rhombohedral Ti3Nb3SnSb in R3 by PET-OMat-S (machine-learned potential) → elastic constant C44 45.00 GPa, Poisson's ratio from the Hill-averaged bulk and shear moduli 0.374, speed of sound (longitudinal, polycrystalline) 4.872 km s⁻¹, transverse sound velocity v_t of the polycrystalline aggregate 2.187 km s⁻¹, Debye temperature from elastic wave velocities 278.2 K
YScGaN3 in Cm, -3% biaxial strain in the (001) plane by DFT-PBEsol → conduction-band effective mass 0.24 m0
orthorhombic BaHfInSi2 in Cmmm, at 0.5 GPa by DFT-PBE → volume 24.3 Å^3/atom
monoclinic ZrPtP2Br2 in Pm by SevenNet-l3i5+D3(BJ) (machine-learned potential) (remark: doubtful: it relaxed to a cell whose proportions differ from the given one's by over 8%; without LO-TO splitting) → highest-frequency Γ mode without LO–TO splitting 353 cm⁻¹